When Na replacing Al (NaAl) in 2H-AlN (charge 0, spin 1, about Cs symmetry, nucleus: Na with 4 N at 2.15 to 2.21 Å, part of the defect, 2.21 Å from the atom with the most spin) is calculated with PBEsol on HSE06 geometries (remark: the isotropic part lacks core polarization), the isotropic hyperfine constant A$_{iso}$ of ²³Na is -15.5 MHz and the ²³Na axial hyperfine parameter b (with A∥ = a + 2b) is -5.56 MHz.